Computed values

CaAlSiN3 [P21, no. 4], neutral vacancy on the silicon sublattice, 36-atom supercell | r2SCAN+rVV10 | total spin moment per cell 4 μ_B | highest spin moment of any atom 0.664 μ_B
ZnS [P3m1, no. 156], tantalum-on-zinc substitution (site 2 of 8), 1-in-24 replacement | r2SCAN+D3(BJ)-ATM (remark: doubtful: the moment doesn't fit the electron count, so bands are partly filled on this k-mesh) | total spin moment per cell 2.875 μ_B | highest spin moment of any atom 1.358 μ_B
KCd2F5 [Immm, no. 71], sulfur-on-fluorine substitution (3-fold site), 1-in-20 replacement | DFT (LDA) | total spin moment per cell 1 μ_B | highest spin moment of any atom 0.587 μ_B
BaLaAgS3 [C2/m], neutral La-on-Ag antisite, 36-atom cell | DFT-r2SCAN (remark: doubtful: the moment doesn't fit the electron count, so bands are partly filled on this k-mesh) | total spin moment per cell 1 μ_B | highest spin moment of any atom 0.168 μ_B
In3N2As [P3m1, no. 156], tin-on-arsenic substitution (site 2 of 2), 1-in-6 replacement | DFT-PBEsol (remark: doubtful) | total spin moment per cell 0.485 μ_B | highest spin moment of any atom 0.081 μ_B
Li4TeO5 [P-1, no. 2], nitrogen-on-oxygen substitution (site 5 of 5), 1-in-20 replacement | DFT-r2SCAN | total spin moment per cell 1 μ_B | highest spin moment of any atom 0.687 μ_B
Ba2MgGe2O7 [P-421m], In substituting for Ge, 1 in 4 | DFT-r2SCAN | total spin moment per cell 1 μ_B | highest spin moment of any atom 0.305 μ_B
GaAl2P2Sb [I-4m2, no. 119], zinc-on-aluminum substitution, 1-in-10 replacement | DFT (LDA) (remark: doubtful) | total spin moment per cell 0.001 μ_B | highest spin moment of any atom 0.000 μ_B
USiS [P4/nmm], Nb substituting for U, 1 in 8 | DFT-HSE06 | total spin moment per cell 14.97 μ_B | highest spin moment of any atom 1.910 μ_B
Al3As2Sb [Pm], neutral Sb vacancy (site 1 of 2), 48-atom cell | mTASK | total spin moment per cell 1.02 μ_B | highest spin moment of any atom 0.178 μ_B
KAg2VO4 [I-42m, no. 121], neutral vacancy on the vanadium sublattice, 32-atom supercell | DFT (LDA) (remark: doubtful) | total spin moment per cell 0.281 μ_B | highest spin moment of any atom 0.016 μ_B
Pd2Se3, neutral vacancy on the palladium sublattice in a sheet, 20-atom supercell | DFT-PBEsol (remark: doubtful) | total spin moment per cell 0.401 μ_B | highest spin moment of any atom 0.050 μ_B
CsH2N [P1, no. 1], carbon-on-nitrogen substitution, 1-in-8 replacement | BLYP | total spin moment per cell 1 μ_B | highest spin moment of any atom 0.727 μ_B
SnS2 [Fd-3m], Mo substituting for Sn, 1 in 16 | MGGAC | total spin moment per cell 2.011 μ_B | highest spin moment of any atom 1.661 μ_B
β-FeB4O7, germanium-on-boron substitution (site 2 of 2), 1-in-16 replacement | DFT-r2SCAN | total spin moment per cell 15 μ_B | highest spin moment of any atom 3.369 μ_B
RbSn2Cl5 [Fmmm, no. 69], gold-on-tin substitution, 1-in-8 replacement | DFT-r2SCAN | total spin moment per cell 1.001 μ_B | highest spin moment of any atom 0.227 μ_B
Zn3Mo2O9 [P21/m, no. 11], indium-on-molybdenum substitution (site 2 of 2), 1-in-4 replacement | DFT-PBEsol | total spin moment per cell 3 μ_B | highest spin moment of any atom 0.607 μ_B
CaMg6VO8 [P4/mmm, no. 123], neutral vacancy on the oxygen sublattice (next to 1 Ca and 5 Mg), 32-atom supercell | DFT-PBEsol (remark: doubtful: the moment doesn't fit the electron count, so bands are partly filled on this k-mesh) | total spin moment per cell 5.875 μ_B | highest spin moment of any atom 2.239 μ_B
RbAuHgS2 [P-1, no. 2], arsenic-on-sulfur substitution, 1-in-12 replacement | DFT-r2SCAN (remark: doubtful) | total spin moment per cell 1 μ_B
ordered W0.75Mo0.25Se0.75Te1.25 [P3m1, no. 156], platinum-on-tungsten substitution (next to 6 Se), 1-in-9 replacement | optB88-vdW (remark: doubtful: the moment doesn't fit the electron count, so bands are partly filled on this k-mesh) | total spin moment per cell 1.005 μ_B | highest spin moment of any atom 0.392 μ_B
InAl2NP2 [Imm2], neutral P vacancy, 30-atom cell | DFT-PBEsol (remark: doubtful: the moment doesn't fit the electron count, so bands are partly filled on this k-mesh) | total spin moment per cell 0.556 μ_B | highest spin moment of any atom 0.051 μ_B
MgLa3AlS7 [P63, no. 173], antimony-on-sulfur substitution (site 3 of 3), 1-in-14 replacement | DFT (LDA) (remark: doubtful: the moment doesn't fit the electron count, so bands are partly filled on this k-mesh) | total spin moment per cell 0.500 μ_B | highest spin moment of any atom 0.297 μ_B
KCrO2 [C2/m, no. 12], platinum-on-chromium substitution, 1-in-8 replacement | LDA+U (remark: doubtful: the run may have ended in a false, metastable or unconverged electronic or spin state) | total spin moment per cell 2 μ_B
cubic CaSiO3 perovskite [Pm-3m, no. 221], rhodium-on-calcium substitution, 1-in-8 replacement | optB88-vdW | total spin moment per cell 3 μ_B | highest spin moment of any atom 2.248 μ_B
hexagonal Hg2NBr, selenium-on-bromine substitution (6-fold site), 1-in-8 replacement | DFT-r2SCAN | total spin moment per cell 1 μ_B | highest spin moment of any atom 0.860 μ_B
FeCoNiAl [F-43m, no. 216], ruthenium-on-cobalt substitution, 1-in-8 replacement | DFT-HSE06 (remark: doubtful) | total spin moment per cell 46.68 μ_B
ordered Hf0.75Zr0.25S1.5Se0.5 [P3m1, no. 156], neutral vacancy on the sulfur sublattice (site 3 of 6), 48-atom supercell | r2SCAN+D3(BJ) (remark: doubtful: the moment doesn't fit the electron count, so bands are partly filled on this k-mesh) | total spin moment per cell 1.672 μ_B | highest spin moment of any atom 0.171 μ_B
Zn2NI [Pnma, no. 62], tellurium-on-iodine substitution, 1-in-8 replacement | r2SCAN+D3(BJ) | total spin moment per cell 1 μ_B | highest spin moment of any atom 0.425 μ_B
Ti4AlN3 [P63/mmc], Ta substituting for Al, 25% Ta | DFT (LDA) (remark: doubtful) | total spin moment per cell 0.001 μ_B | highest spin moment of any atom 0.000 μ_B
Cs2TeCl4I2 [I4/mmm, no. 139], neutral vacancy on the tellurium sublattice, 36-atom supercell | r2SCAN+rVV10 | total spin moment per cell 4 μ_B | highest spin moment of any atom 0.772 μ_B
Mg2VNi9 [P4/mmm], Ti substituting for V, 1 in 4 | GAM | total spin moment per cell 0.002 μ_B | highest spin moment of any atom 0.001 μ_B
LiNbO3-type ZnTiO3, rhodium-on-zinc substitution, 1-in-8 replacement | DFT-PBEsol | total spin moment per cell 1 μ_B | highest spin moment of any atom 0.353 μ_B